Simulation summary

## NbCrS5 (P21/m), sheet, 2 layers
PBEsol+DMFT results
long-time d-shell moment in the paramagnet (maximum over sites): 2.869 μB
maximum short-time (τ = 0) d-shell moment: 3.154 μB

## VOF3 (Cmc21)
PBEsol+DMFT results
long-time d-shell moment in the paramagnet (maximum over sites): 0.000 μB
maximum short-time (τ = 0) d-shell moment: 1.387 μB

## Co4Ga3Ta(100) surface (I4/mmm, #139), slab thickness = 6.1 Å
PBEsol+DMFT results
long-time d-shell moment in the paramagnet (maximum over sites): 0.426 μB
maximum short-time (τ = 0) d-shell moment: 1.483 μB
mass enhancement m*/m: 1.601

## L12 Ni3Fe (Pm-3m)
PBEsol+DMFT results
long-time d-shell moment in the paramagnet (maximum over sites): 2.568 μB
maximum short-time (τ = 0) d-shell moment: 2.777 μB

## IrMn2Si(110) surface (F-43m, #216), slab thickness = 8.1 Å
PBEsol+DMFT results
long-time d-shell moment in the paramagnet (maximum over sites): 3.630 μB
maximum short-time (τ = 0) d-shell moment: 3.776 μB

## MnNi9Pt2(0001) surface (P-3m1, #164), slab thickness = 12.4 Å
PBEsol+DMFT results
long-time d-shell moment in the paramagnet (maximum over sites): 3.770 μB
maximum short-time (τ = 0) d-shell moment: 3.882 μB

## Ti2TaC2N (P-3m1), neutral Ta vacancy, 24-atom cell
PBEsol+DMFT results
long-time d-shell moment in the paramagnet (maximum over sites): 0.034 μB
maximum short-time (τ = 0) d-shell moment: 1.462 μB

## Ti2WAl (P4/mmm), neutral W-on-Ti antisite, 32-atom cell
PBEsol+DMFT results
long-time d-shell moment in the paramagnet (maximum over sites): 0.100 μB
maximum short-time (τ = 0) d-shell moment: 1.616 μB

## Co6IrTa (P4/mmm, #123), In-on-Ir substitution, substitution level 1/4
PBEsol+DMFT results
long-time d-shell moment in the paramagnet (maximum over sites): 0.523 μB
maximum short-time (τ = 0) d-shell moment: 1.554 μB

## C3FeSc3 (Cmcm, #63), Os-on-Fe substitution, substitution level 1/4
PBEsol+DMFT results
long-time d-shell moment in the paramagnet (maximum over sites): 0.734 μB
maximum short-time (τ = 0) d-shell moment: 1.832 μB

## CFeLa2Zn (P4/mmm, #123)
PBEsol+DMFT results
long-time d-shell moment in the paramagnet (maximum over sites): 0.628 μB
maximum short-time (τ = 0) d-shell moment: 1.916 μB

## Nb2CrRu (P4/mmm)
PBEsol+DMFT results
long-time d-shell moment in the paramagnet (maximum over sites): 0.138 μB
maximum short-time (τ = 0) d-shell moment: 1.847 μB
mass enhancement m*/m: 1.147

## Na2MoCl6 (P-31m)
PBEsol+DMFT results
long-time d-shell moment in the paramagnet (maximum over sites): 1.857 μB
maximum short-time (τ = 0) d-shell moment: 2.262 μB

## Mn2O8WZr (Cmmm, #65)
PBEsol+DMFT results
remark: not the ground state
long-time d-shell moment in the paramagnet (maximum over sites): 3.884 μB
maximum short-time (τ = 0) d-shell moment: 3.965 μB

## Hf5Rh4Zn(110) surface (P4/mmm, #123), slab thickness = 9.3 Å
PBEsol+DMFT results
long-time d-shell moment in the paramagnet (maximum over sites): 0.066 μB
maximum short-time (τ = 0) d-shell moment: 1.238 μB
mass enhancement m*/m: 1.034

## NiRu2 (Cmcm, #63)
PBEsol+DMFT results
long-time d-shell moment in the paramagnet (maximum over sites): 0.150 μB
maximum short-time (τ = 0) d-shell moment: 1.581 μB
mass enhancement m*/m: 1.326